Crystal  Method  Remark  Distance to the closest Se atom at the energetically most favorable site [Å]  Perpendicular height over the clean surface's highest atom, in the most favorable site [Å]  net Bader charge at the lowest-energy adsorption site [e]  Magnitude of the adatom's Hirshfeld magnetic moment (spin only) at the lowest-energy site [μ_B]
single P adatom on a MoSe2 monolayer  r2SCAN+rVV10  -  2.17  2.12  0.08  0.80
Ir on 1L 1T-PtSe2 (one adsorbed atom)  r2SCAN+rVV10  the adatom is metastable, as it's lower once it enters or rearranges the surface  2.35  -0.09  0.17  0.52